Relaxed structures from a DFT study of a Si dangling bond (backed by three Si, a centre of the Pb family) near the interface of SiO2 on Si(001)

They can include metastable forms and reference structures, such as a clean host or a free molecule. Learned potentials proposed many of the starting structures, and made any amorphous part.

A reaction's end (ClH7O87Si166), relaxed in r2SCAN:
261
Lattice="12.1738 0 0 0 12.1738 0 -0.3008 0.1299 29.8115" pbc="T T T"
O 0.971 8.318 0.004
O 5.98 6.069 0.101
Si 9.365 11.247 0.109
O 3.804 1.382 0.213
Si 2.465 8.939 0.413
O 10.422 10.084 0.475
Si 2.255 0.917 0.551
Si 4.49 5.547 0.632
Si 11.731 7.672 0.637
Si 7.119 10.564 0.625
Si 5.285 1.913 0.697
Si 11.909 3.905 0.731
Si 7.464 6.615 0.68
Si 9.561 3.279 0.892
O 9.886 0.3 1.012
Si 2.322 10.976 1.685
Si 3.521 7.33 1.826
Si 6.114 0.074 1.922
Si 7.205 8.589 1.933
Si 10.91 9.429 1.923
Si 1.115 2.434 1.954
Si 8.416 4.96 2.036
Si 12.102 5.863 1.986
Si 4.822 3.732 2.066
Si 9.664 1.391 2.217
Si 4.173 11.559 3.145
Si 5.326 8.009 3.239
Si 0.514 10.416 3.166
Si 2.92 3.143 3.315
Si 1.765 6.639 3.261
Si 9.042 9.093 3.329
Si 7.805 0.687 3.431
Si 6.643 4.281 3.407
Si 10.247 5.552 3.389
Si 11.58 1.783 3.453
Si 1.124 8.55 4.543
Si 3.545 1.222 4.56
Si 5.994 6.178 4.638
Si 4.751 9.805 4.625
Si 10.874 3.678 4.699
Si 2.364 4.919 4.724
Si 8.443 10.962 4.668
Si 12.124 12.11 4.724
Si 7.204 2.481 4.785
Si 9.652 7.344 4.759
Si 1.779 0.615 6.016
Si 5.33 1.837 6.018
Si 0.519 4.312 6.048
Si 4.202 5.534 6.035
Si 11.521 7.974 6.02
Si 2.93 9.16 5.97
Si 6.593 10.372 6.005
Si 10.26 11.558 6.049
Si 9.06 3.071 6.081
Si 7.799 6.737 6.056
Si 9.664 1.227 7.403
Si 1.141 2.462 7.367
Si 4.774 3.682 7.377
Si 8.424 4.905 7.411
Si -0.075 6.142 7.393
Si 3.569 7.36 7.374
Si 7.198 8.564 7.401
Si 10.877 9.758 7.421
Si 2.36 10.972 7.376
Si 5.987 12.199 7.375
Si 7.815 0.638 8.743
Si 11.49 1.868 8.74
Si 2.955 3.087 8.737
Si 10.262 5.53 8.746
Si 1.757 6.734 8.743
Si 4.175 11.58 8.742
Si 6.593 4.278 8.755
Si 5.387 7.945 8.766
Si 9.028 9.151 8.764
Si 0.535 10.4 8.753
Si -0.07 0.064 10.105
Si 3.568 1.255 10.084
Si 7.225 2.468 10.113
Si 10.888 3.704 10.104
Si 2.375 4.91 10.109
Si 5.982 6.099 10.132
Si 9.612 7.314 10.125
Si 1.133 8.556 10.09
Si 4.785 9.775 10.113
Si 8.421 10.991 10.111
Si 11.461 7.946 11.418
Si 2.96 9.145 11.448
Si 10.26 11.642 11.435
Si 1.756 0.668 11.469
Si 5.388 1.855 11.452
Si 9.046 3.128 11.465
Si 0.563 4.294 11.46
Si 4.171 5.501 11.525
Si 7.801 6.682 11.52
Si 6.593 10.386 11.486
Si 10.84 9.784 12.737
Si 5.991 0.059 12.835
Si 9.676 1.315 12.791
Si -0.076 6.13 12.769
Si 7.153 8.528 12.824
Si 2.342 10.973 12.768
Si 1.207 2.498 12.866
Si 4.821 3.652 12.862
Si 8.429 4.877 12.946
Si 3.541 7.353 12.864
Si 7.84 0.762 14.145
Si 8.995 9.221 14.074
Si 0.501 10.336 14.076
Si 11.507 1.92 14.151
Si 10.349 5.54 14.19
Si 1.681 6.752 14.187
Si 4.141 11.562 14.152
Si 3.054 3.048 14.283
Si 6.574 4.216 14.335
Si 5.361 7.907 14.255
Si 9.71 7.46 15.411
Si 8.377 11.072 15.393
Si -0.126 12.182 15.361
Si 2.431 4.971 15.517
Si 3.593 1.135 15.637
Si 10.975 3.709 15.588
Si 1.055 8.57 15.565
Si 4.767 9.772 15.573
Si 5.927 6.075 15.654
Si 7.207 2.375 15.776
Si 7.973 6.609 16.654
Si 6.471 10.903 16.749
Si 10.27 11.473 16.688
Si 1.721 0.174 16.758
Si 9.006 3.568 16.877
Si 0.686 4.347 16.919
Si 11.246 8.506 16.873
Si 2.81 9.429 16.854
Si 5.56 0.99 17.008
O 8.583 5.14 17.023
Si 4.032 5.738 17.09
O 10.741 10.006 17.247
O 2.272 10.903 17.269
O 0.37 5.788 17.607
H 10.015 0.204 17.841
O 7.872 7.581 17.968
O 6.997 10.168 18.139
O 1.149 0.79 18.159
O 1.073 3.369 18.179
H 3.703 3.726 18.252
O 3.772 4.683 18.333
O 3.037 8.669 18.307
O 9.4 3.181 18.426
Cl 6.398 3.834 18.422
O 11.372 7.9 18.384
Si 4.1 7.5 18.694
Si 7.076 8.697 18.815
Si 11.752 6.416 18.864
O 5.554 8.177 18.946
Si 1.558 2.08 19.02
O 10.409 5.58 19.129
Si 4.568 1.169 19.215
O 3.19 2.09 19.155
H 6.077 4.763 19.286
Si 9.754 4.204 19.639
O 4.168 11.848 19.748
O 0.529 6.454 20.154
O 3.763 6.87 20.182
O 7.851 8.833 20.224
O 5.489 1.85 20.356
O 0.822 1.978 20.458
O 10.847 3.468 20.538
O 8.469 4.63 20.503
O 6.116 5.734 20.772
H 2.038 10.955 20.788
O 10.603 0.907 21.119
O 7.996 1.456 21.075
O 8.769 11.147 21.143
Si 3.42 11.304 21.104
Si 11.576 2.211 21.202
H 2.43 8.088 21.225
Si 4.743 6.388 21.391
Si 7.296 4.9 21.547
Si 8.135 9.716 21.547
Si 9.135 0.456 21.646
Si 6.543 1.956 21.564
Si 0.569 6.98 21.677
O 4.182 10.001 21.695
O 1.748 8.06 21.903
O 6.674 3.496 22.05
O 11.324 7.663 22.035
O 3.461 0.302 22.222
O 4.048 5.228 22.274
O 5.183 7.669 22.261
O 6.724 9.879 22.312
O 9.178 9.019 22.546
O 0.762 5.676 22.62
Si 5.269 9.247 22.614
O 11.81 2.624 22.749
O 5.956 1.071 22.798
O 7.76 5.79 22.812
O 3.929 2.661 23.157
O 9.975 4.535 23.215
Si 10.396 8.224 23.219
O 9.054 0.568 23.26
Si 4.392 1.116 23.256
Si 3.904 4.219 23.54
Si 11.028 3.495 23.871
Si 8.971 5.62 23.879
O 9.758 7.009 24.091
O 2.476 4.498 24.228
Si 1.096 5.307 24.15
O 11.292 9.133 24.224
O 5.008 9.427 24.209
O 11.303 0.207 24.468
Si 9.865 0.929 24.601
O 5.062 4.515 24.641
O 4.252 0.45 24.729
O -0.064 4.329 24.736
O 10.141 2.509 24.789
O 1.18 6.664 25.008
O 1.705 11.976 24.981
O 4.786 7.046 25.145
O 8.418 5.091 25.29
Si 5.439 8.49 25.466
O 7.067 8.463 25.613
Si 0.224 12.134 25.618
Si 4.944 5.599 25.841
Si 11.185 9.355 25.835
Si 3.087 12.266 25.791
O 9.058 0.432 25.885
O 9.592 9.398 26.098
O -0.24 10.726 26.309
Si 1.137 7.363 26.463
O 2.271 8.517 26.503
O 0.307 1.298 26.573
O 11.875 8.107 26.622
Si 8.076 9.245 26.622
O 3.676 5.195 26.74
O 6.278 5.728 26.732
O 2.901 1.383 26.759
Si 7.748 5.059 26.753
O 7.459 10.734 26.806
O 3.315 10.996 26.757
O 4.829 8.965 26.893
O 7.45 3.537 27.187
Si 8.275 12.081 27.176
Si 3.332 9.466 27.268
Si 1.542 1.915 27.471
O 1.736 3.536 27.622
O 1.399 6.192 27.571
O 7.263 1.018 27.752
Si 2.482 4.985 27.8
O 8.719 5.862 27.776
O 8.169 8.463 28.031
Si 7.277 2.497 28.403
O 9.324 11.721 28.354
Si 8.737 7.144 28.802
O 1.249 1.202 28.898
O 3.027 9.362 28.855
H -0.162 4.279 29.135
O 5.882 2.595 29.236
H 6.033 10.478 29.192
O 8.552 2.779 29.35
O 3.173 5.15 29.258
O 10.27 7.414 29.323

A reaction's end (ClH7O87Si166), relaxed in r2SCAN:
261
Lattice="12.1738 0 0 0 12.1738 0 -0.3008 0.1299 29.8115" pbc="T T T"
O 0.975 8.326 0.003
O 5.986 6.07 0.1
Si 9.369 11.246 0.121
O 3.818 1.388 0.212
Si 2.467 8.951 0.415
Si 2.269 0.92 0.544
O 10.428 10.084 0.481
Si 4.497 5.551 0.636
Si 11.736 7.675 0.635
Si 7.124 10.566 0.633
Si 5.295 1.922 0.702
Si 11.917 3.909 0.731
Si 7.472 6.616 0.676
Si 9.57 3.283 0.896
O 9.893 0.301 1.02
Si 2.33 10.982 1.688
Si 3.528 7.338 1.823
Si 6.122 0.08 1.925
Si 1.125 2.435 1.948
Si 7.213 8.588 1.934
Si 10.918 9.429 1.927
Si 8.424 4.965 2.037
Si 12.112 5.867 1.983
Si 4.83 3.738 2.071
Si 9.672 1.395 2.222
Si 4.183 11.562 3.149
Si 5.335 8.01 3.241
Si 0.522 10.419 3.167
Si 2.927 3.143 3.314
Si 1.774 6.642 3.259
Si 9.049 9.095 3.333
Si 7.813 0.692 3.434
Si 6.652 4.286 3.411
Si 10.258 5.558 3.387
Si 11.592 1.786 3.451
Si 1.134 8.551 4.542
Si 3.554 1.224 4.561
Si 6.002 6.181 4.642
Si 4.761 9.805 4.629
Si 10.886 3.683 4.694
Si 2.373 4.92 4.722
Si 8.45 10.965 4.669
Si -0.041 12.113 4.723
Si 7.213 2.485 4.789
Si 9.661 7.346 4.761
Si 1.788 0.614 6.017
Si 5.339 1.838 6.02
Si 0.53 4.311 6.047
Si 4.21 5.532 6.038
Si 11.531 7.976 6.019
Si 2.938 9.16 5.971
Si 6.603 10.373 6.011
Si 10.268 11.562 6.046
Si 9.074 3.078 6.077
Si 7.809 6.739 6.06
Si 9.679 1.236 7.396
Si 1.15 2.46 7.367
Si 4.783 3.68 7.38
Si 8.438 4.907 7.414
Si -0.064 6.141 7.39
Si 3.575 7.358 7.375
Si 7.213 8.564 7.408
Si 10.887 9.762 7.417
Si 2.366 10.971 7.378
Si 5.993 12.2 7.377
Si 7.831 0.647 8.729
Si 11.503 1.865 8.744
Si 2.963 3.083 8.739
Si 10.28 5.528 8.748
Si 1.762 6.731 8.745
Si 4.179 11.58 8.745
Si 6.606 4.276 8.755
Si 5.394 7.946 8.763
Si 9.05 9.15 8.77
Si 0.539 10.402 8.754
Si -0.062 0.062 10.116
Si 3.57 1.252 10.092
Si 7.239 2.464 10.113
Si 10.905 3.701 10.108
Si 2.377 4.903 10.109
Si 5.99 6.1 10.124
Si 9.646 7.311 10.134
Si 1.132 8.557 10.085
Si 4.791 9.773 10.113
Si 8.444 11.008 10.093
Si 5.399 1.85 11.448
Si 2.952 9.149 11.439
Si 10.27 11.634 11.448
Si 1.757 0.669 11.486
Si 9.067 3.111 11.465
Si 0.576 4.282 11.476
Si 4.175 5.499 11.513
Si 7.817 6.685 11.497
Si 11.492 7.935 11.452
Si 6.617 10.413 11.451
Si 6.001 0.056 12.833
Si 9.692 1.303 12.812
Si 4.813 3.646 12.847
Si -0.029 6.111 12.809
Si 3.535 7.353 12.84
Si 7.202 8.566 12.764
Si 10.851 9.778 12.761
Si 2.344 10.97 12.775
Si 1.2 2.491 12.9
Si 8.439 4.874 12.915
Si 5.382 8.003 14.129
Si 9.006 9.205 14.099
Si 0.507 10.346 14.099
Si 4.145 11.564 14.147
Si 7.845 0.752 14.152
Si 11.502 1.908 14.208
Si 10.348 5.528 14.173
Si 1.746 6.708 14.248
Si 3.072 3.015 14.298
Si 6.577 4.222 14.288
Si 9.722 7.419 15.429
Si 8.392 11.063 15.415
Si -0.089 12.174 15.438
Si 5.993 6.203 15.452
Si 4.785 9.775 15.548
Si 10.917 3.729 15.608
Si 2.505 4.899 15.605
Si 1.062 8.557 15.559
Si 3.597 1.107 15.655
Si 7.16 2.376 15.752
Si 7.95 6.602 16.65
Si 10.286 11.441 16.724
Si 2.834 9.378 16.824
Si 6.473 10.903 16.754
Si 1.768 0.141 16.857
Si 8.897 3.556 16.876
Si 0.671 4.294 16.902
Si 11.26 8.468 16.879
Si 5.574 0.994 16.991
Si 4.301 5.705 16.978
O 8.327 5.078 17.103
O 10.745 9.96 17.265
O 2.34 10.847 17.309
O 0.43 5.719 17.664
H 10.018 0.146 17.892
O 7.835 7.595 17.94
O 0.971 3.189 18.041
Cl 5.174 4.169 18.091
O 3.049 8.492 18.206
O 6.944 10.154 18.155
O 1.259 0.739 18.266
O 9.23 3.109 18.42
O 11.357 7.828 18.383
Si 4.136 7.377 18.672
Si 11.702 6.334 18.846
Si 7.046 8.684 18.825
O 10.364 5.469 19.024
O 5.535 8.133 18.992
Si 1.609 2.117 19.09
Si 4.655 1.207 19.198
O 3.228 1.979 19.225
Si 9.669 4.13 19.605
O 4.431 11.877 19.823
O 2.207 4.105 20.048
O 3.72 6.764 20.145
O 5.629 2.027 20.211
H 1.575 4.817 20.226
O 0.414 6.339 20.196
O 7.846 8.816 20.221
O 0.755 1.884 20.458
O 10.768 3.385 20.491
O 8.4 4.615 20.454
H 2.14 11.025 20.561
H 2.835 4.107 20.778
O 6.092 5.777 20.808
Si 3.478 11.347 21.048
O 8.025 1.512 21.122
H 2.372 8.077 21.139
O 10.577 0.842 21.184
Si 11.533 2.159 21.191
O 8.662 11.158 21.152
Si 4.707 6.366 21.39
Si 6.552 2.021 21.529
Si 7.262 4.929 21.528
Si 8.088 9.703 21.551
Si 9.093 0.438 21.687
Si 0.505 6.99 21.679
O 4.129 10.029 21.73
O 1.653 8.115 21.776
O 6.665 3.534 22.097
O 11.265 7.653 22.051
O 3.395 0.336 22.18
O 3.989 5.185 22.25
O 5.024 7.664 22.282
O 6.672 9.804 22.311
O 0.795 5.715 22.634
O 9.156 9.053 22.558
Si 5.198 9.235 22.628
O 5.893 1.083 22.686
O 11.785 2.649 22.718
O 7.774 5.824 22.779
Si 4.351 1.122 23.209
O 3.89 2.671 23.163
O 9.981 4.579 23.197
Si 10.358 8.244 23.241
O 9.003 0.513 23.304
Si 3.885 4.221 23.563
Si 11.008 3.51 23.844
Si 8.956 5.64 23.867
O 9.723 7.036 24.121
Si 1.084 5.32 24.17
O 11.283 9.141 24.228
O 4.975 9.432 24.228
O 2.466 4.513 24.259
O 11.292 0.234 24.466
Si 9.845 0.936 24.607
O 5.056 4.533 24.639
O 4.242 0.444 24.682
O 10.101 2.526 24.746
O -0.08 4.332 24.721
O 1.157 6.674 25.027
O 1.694 11.988 24.963
O 4.785 7.056 25.161
O 8.398 5.086 25.269
Si 5.432 8.503 25.48
O 7.06 8.482 25.617
Si 0.218 12.153 25.608
Si 11.182 9.371 25.84
Si 3.084 12.273 25.76
O 9.074 0.464 25.922
Si 4.944 5.609 25.851
O 9.589 9.416 26.101
O -0.243 10.745 26.303
Si 1.131 7.376 26.482
O 2.27 8.524 26.51
O 0.312 1.313 26.567
O 11.872 8.129 26.638
Si 8.074 9.26 26.625
O 2.908 1.395 26.727
Si 7.753 5.061 26.744
O 3.679 5.202 26.749
O 6.282 5.727 26.737
O 3.313 11.006 26.732
O 7.46 10.75 26.809
O 4.827 8.977 26.909
O 7.462 3.54 27.188
Si 8.278 12.092 27.194
Si 3.328 9.484 27.268
Si 1.556 1.92 27.46
O 1.743 3.541 27.621
O 1.4 6.201 27.583
O 7.262 1.024 27.772
Si 2.483 4.992 27.807
O 8.729 5.874 27.755
O 8.171 8.472 28.031
Si 7.285 2.508 28.41
O 9.325 11.721 28.367
Si 8.743 7.148 28.793
O 1.274 1.197 28.884
O 3.019 9.393 28.855
H -0.159 4.281 29.133
O 5.891 2.615 29.244
H 6.042 10.482 29.197
O 3.175 5.152 29.265
O 10.275 7.418 29.319
O 8.563 2.787 29.352

A reaction's end (ClH7O87Si166), relaxed in r2SCAN:
261
Lattice="12.1738 0 0 0 12.1738 0 -0.3008 0.1299 29.8115" pbc="T T T"
O 0.967 8.327 0.004
O 5.974 6.082 0.103
Si 9.36 11.253 0.116
O 3.799 1.393 0.209
Si 2.463 8.944 0.41
Si 2.251 0.926 0.544
O 10.415 10.09 0.479
Si 4.486 5.559 0.639
Si 11.731 7.684 0.645
Si 7.112 10.574 0.628
Si 5.278 1.921 0.698
Si 11.903 3.916 0.723
Si 7.453 6.632 0.695
Si 9.555 3.288 0.888
O 9.883 0.308 1.014
Si 2.319 10.984 1.676
Si 3.515 7.341 1.829
Si 6.107 0.085 1.922
Si 1.109 2.444 1.946
Si 7.194 8.604 1.941
Si 10.906 9.44 1.928
Si 8.409 4.968 2.035
Si 12.099 5.869 1.985
Si 4.818 3.741 2.066
Si 9.659 1.402 2.217
Si 4.165 11.57 3.141
Si 5.316 8.022 3.244
Si 0.511 10.428 3.162
Si 2.912 3.154 3.309
Si 1.759 6.648 3.261
Si 9.036 9.104 3.331
Si 7.799 0.699 3.427
Si 11.576 1.796 3.447
Si 6.637 4.292 3.407
Si 10.241 5.561 3.385
Si 1.117 8.56 4.539
Si 3.538 1.233 4.553
Si 5.986 6.189 4.636
Si 4.739 9.819 4.625
Si 10.869 3.689 4.693
Si 2.36 4.928 4.721
Si 8.435 10.974 4.663
Si 12.12 12.122 4.717
Si 7.197 2.491 4.782
Si 9.644 7.352 4.755
Si 1.773 0.626 6.009
Si 5.323 1.85 6.012
Si 0.514 4.322 6.042
Si 4.196 5.544 6.034
Si 11.512 7.984 6.013
Si 2.92 9.171 5.968
Si 6.582 10.386 5.998
Si 10.253 11.57 6.039
Si 9.054 3.083 6.073
Si 7.791 6.748 6.052
Si 5.979 0.039 7.367
Si 9.657 1.24 7.391
Si 1.136 2.472 7.359
Si 4.769 3.692 7.374
Si 8.416 4.915 7.404
Si 12.091 6.151 7.386
Si 3.56 7.371 7.371
Si 7.185 8.578 7.391
Si 10.866 9.77 7.409
Si 2.348 10.984 7.371
Si 7.809 0.655 8.73
Si 11.484 1.877 8.725
Si 2.949 3.096 8.73
Si 10.254 5.54 8.736
Si 1.746 6.745 8.738
Si 9.015 9.169 8.75
Si 0.52 10.411 8.742
Si 4.166 11.594 8.731
Si 6.589 4.288 8.752
Si 5.379 7.958 8.762
Si -0.083 0.075 10.094
Si 3.56 1.263 10.078
Si 7.221 2.477 10.111
Si 10.881 3.708 10.089
Si 2.365 4.918 10.099
Si 5.975 6.11 10.126
Si 9.598 7.33 10.102
Si 1.117 8.57 10.079
Si 4.777 9.793 10.103
Si 8.416 11.013 10.096
Si 5.381 1.864 11.446
Si 0.551 4.297 11.444
Si 11.436 7.966 11.399
Si 2.947 9.165 11.429
Si 10.249 11.661 11.43
Si 1.741 0.674 11.454
Si 9.049 3.127 11.461
Si 4.16 5.51 11.513
Si 7.799 6.695 11.505
Si 6.591 10.415 11.467
Si -0.109 6.14 12.729
Si 10.829 9.805 12.728
Si 5.988 0.075 12.837
Si 9.669 1.321 12.811
Si 3.525 7.371 12.835
Si 7.16 8.559 12.789
Si 2.331 10.987 12.759
Si 1.189 2.498 12.851
Si 4.798 3.656 12.853
Si 8.433 4.882 12.924
Si 1.64 6.776 14.127
Si 8.986 9.251 14.067
Si 0.492 10.35 14.07
Si 4.129 11.581 14.142
Si 7.826 0.781 14.171
Si 11.51 1.916 14.17
Si 10.348 5.536 14.182
Si 5.363 7.95 14.193
Si 3.021 3.049 14.268
Si 6.574 4.225 14.294
Si 2.354 4.994 15.434
Si 9.718 7.477 15.374
Si 8.364 11.085 15.422
Si -0.106 12.178 15.391
Si 5.952 6.121 15.549
Si 1.044 8.572 15.539
Si 4.766 9.786 15.544
Si 3.582 1.143 15.639
Si 10.968 3.707 15.605
Si 7.18 2.416 15.792
Si 7.979 6.634 16.604
Si 10.276 11.467 16.7
Si 1.761 0.118 16.789
Si 2.829 9.363 16.827
Si 6.439 10.923 16.767
Si 8.986 3.589 16.885
Si 0.693 4.33 16.926
Si 4.077 5.613 16.899
Si 11.245 8.498 16.861
Si 5.54 1.041 17.013
O 8.609 5.175 16.972
O 10.739 9.995 17.253
O 2.306 10.834 17.302
O 3.796 4.109 17.55
O 0.393 5.759 17.649
H 10.028 0.191 17.862
O 7.892 7.616 17.912
O 1.231 0.747 18.196
O 1.058 3.327 18.172
O 3.072 8.481 18.21
O 6.889 10.146 18.162
H 4.275 3.875 18.351
O 11.372 7.881 18.369
O 9.3 3.227 18.459
Cl 6.382 4.309 18.538
Si 4.124 7.294 18.616
Si 7.036 8.659 18.79
Si 11.759 6.409 18.88
O 5.554 8.023 18.908
Si 1.583 2.069 19.038
Si 4.596 1.235 19.233
O 10.417 5.575 19.168
O 3.191 2.087 19.296
H 6.207 5.129 19.614
Si 9.736 4.21 19.675
O 4.29 11.892 19.785
O 3.808 6.602 20.078
O 0.54 6.484 20.17
O 7.809 8.798 20.204
O 5.561 1.967 20.313
O 0.805 1.953 20.457
O 10.824 3.419 20.529
O 8.509 4.66 20.616
H 2.092 10.987 20.688
O 6.162 5.744 20.91
O 10.604 0.858 21.136
O 8.013 1.444 21.092
O 8.74 11.114 21.134
Si 3.457 11.349 21.081
Si 11.564 2.174 21.199
Si 4.698 6.351 21.409
H 2.102 8.628 21.501
Si 8.119 9.673 21.527
Si 6.564 1.965 21.569
Si 9.13 0.414 21.652
Si 7.344 4.891 21.675
Si 0.612 6.941 21.711
O 4.155 10.032 21.715
O 1.913 7.85 22.029
O 6.725 3.477 22.142
O 11.398 7.701 22.051
O 3.418 0.327 22.216
O 5.079 7.679 22.217
O 4.04 5.192 22.311
O 6.712 9.822 22.309
O 9.186 8.972 22.503
O 0.756 5.622 22.634
Si 5.238 9.239 22.607
O 5.929 1.04 22.748
O 11.799 2.601 22.744
O 7.773 5.797 22.933
O 3.931 2.649 23.195
O 10.002 4.547 23.235
Si 10.427 8.241 23.213
O 9.043 0.503 23.267
Si 4.38 1.103 23.252
Si 3.904 4.201 23.587
Si 11.028 3.468 23.872
Si 9.031 5.633 23.944
O 9.826 7.022 24.107
Si 1.089 5.273 24.174
O 11.284 9.185 24.219
O 4.992 9.414 24.204
O 2.481 4.487 24.279
O 11.303 0.204 24.471
Si 9.853 0.902 24.598
O 4.256 0.417 24.716
O 5.073 4.494 24.675
O 10.107 2.488 24.763
O -0.058 4.277 24.754
O 1.146 6.646 25.006
O 1.704 11.968 24.979
O 4.811 7.032 25.131
O 8.521 5.103 25.366
Si 5.443 8.483 25.458
O 7.071 8.473 25.598
Si 0.226 12.141 25.62
Si 11.182 9.373 25.837
Si 3.089 12.253 25.786
O 9.053 0.417 25.891
Si 4.971 5.6 25.857
O 9.591 9.408 26.103
O -0.241 10.739 26.324
Si 1.13 7.361 26.455
O 2.272 8.508 26.482
O 0.317 1.313 26.56
O 11.874 8.117 26.611
Si 8.074 9.244 26.622
O 2.911 1.377 26.746
O 6.318 5.743 26.726
Si 7.777 5.055 26.792
O 3.706 5.221 26.769
O 7.451 10.728 26.819
O 3.317 10.985 26.753
O 4.827 8.949 26.885
O 7.443 3.531 27.189
Si 8.268 12.076 27.184
Si 3.33 9.453 27.26
Si 1.556 1.921 27.461
O 1.759 3.541 27.609
O 1.402 6.194 27.564
O 7.255 1.015 27.752
Si 2.492 4.995 27.805
O 8.724 5.834 27.85
O 8.163 8.443 28.018
Si 7.271 2.493 28.407
O 9.319 11.724 28.36
Si 8.734 7.151 28.829
O 3.021 9.348 28.844
O 1.254 1.21 28.886
H -0.167 4.29 29.127
O 5.875 2.598 29.235
H 6.029 10.485 29.193
O 3.161 5.16 29.271
O 10.269 7.434 29.331
O 8.547 2.776 29.35
